Cl₂Mg (No. 136) (-2% equibiaxial strain in (001)) was studied in PBEsol+D3, where its effective mass of electrons equals 0.36 m₀.
Within PBE+D3(BJ), S₂Zr (No. 164) (ε_biax = -1.5% in the (0001) plane, all other strains zero) is found to have an effective mass of electrons of 0.49 m₀.
Within GGA-PBEsol, Cd₂MgS₄Zn (No. 6) (ε_biax = +2.4% in the (001) plane, all other strains zero) is found to have an effective mass of electrons of 0.16 m₀.
C₄GeSi₃ (No. 156) was studied in GFN1-xTB (tight binding), where its effective mass of electrons equals 0.60 m₀.
Within PBE+D3(BJ), Hf₂SSe₃ (No. 156) (under uniaxial strain of +2.4% in the [112̄0] direction, other dimensions fixed) is found to have an effective mass of electrons of 0.46 m₀.
Ge₂MgO₆Zn (No. 146) was studied in GGA-PBEsol, where its effective mass of electrons equals 0.28 m₀.
Within GGA-PBE, MgSSeZn (No. 156) (-1% equibiaxial strain in (0001)) is found to have an effective mass of electrons of 0.20 m₀.
Within GLLB-SC, AsLi₂O₆Ta (No. 146) (+2.4% equibiaxial strain in (0001)) is found to have an effective mass of electrons of 0.64 m₀.
SbSc₅Se₄Te₅ (No. 8) was studied in DFT-LDA (remark: doubtful: the gap is so narrow that the bands may be inverted), where its effective mass of electrons equals 0.53 m₀.
Within GGA-PBE, CsGeH₆KO₆ (No. 146) is found to have an effective mass of electrons of 0.43 m₀.
Al₆AsP₂Sb₃ (No. 8) (uniaxial [001] strain of +1.6%) was studied in rSCAN, where its effective mass of electrons equals 0.15 m₀.
Within SCAN, InGa3Al2N6 (Cm) is found to have an effective mass of electrons of 0.21 m₀.
21R-CSi (+4.5% [0001]/[11̄00] shear strain) was studied in GFN1-xTB (tight binding) (remark: doubtful), where its effective mass of electrons equals 0.61 m₀. Experimentally, unstrained CSi (α, wurtzite, P63mc) has an electron mass of 0.6 m_e.
Within PBE+D3(BJ), CdHgTe₄Zn₂ (No. 82) is found to have an effective mass of electrons of 0.05 m₀.
CsKSnCl6 (F-43m) was studied in WC, where its effective mass of electrons equals 0.61 m₀.
HfO₈SiSn₂ (No. 47) (-2% equibiaxial strain in (001)) was studied in GGA-PBEsol, where its effective mass of electrons equals 0.32 m₀.
Hf₂O₁₀Zr₃ (No. 139) (+3.6% equibiaxial strain in (001)) was studied in GGA-PBEsol, where its effective mass of electrons equals 0.78 m₀.
Ge2SnN4 (Pm) was studied in GGA-PBEsol, where its effective mass of electrons equals 0.19 m₀.
Within GGA-PBEsol, CNa₂SeZn₂ (No. 99) is found to have an effective mass of electrons of 0.12 m₀.
Li2CdSnS4 (Pmn21) (+3% biaxial strain in the (010) plane) was studied in r²SCAN, where its effective mass of electrons equals 0.28 m₀.
Within r²SCAN, MgO₂Zn (No. 115) (-0.8% equibiaxial strain in (110)) is found to have an effective mass of electrons of 0.29 m₀.
Within GGA-PBE, LuO₇ScSi₂ (No. 5) is found to have an effective mass of electrons of 2.34 m₀.
InN₄ScY₂ (No. 160) (-0.5% equibiaxial strain in (112̄0)) was studied in GGA-PBE (remark: doubtful), where its effective mass of electrons equals 0.38 m₀.
AlGaInP₃ (No. 8) (uniaxial [010] strain of -4.5%) was studied in GGA-PBE (remark: doubtful), where its effective mass of electrons equals 0.38 m₀.